According to TM, BaZnSb2 (P4/nmm) has a DOS near E_F (about ±0.2 eV) of 0.162 states/eV per atom.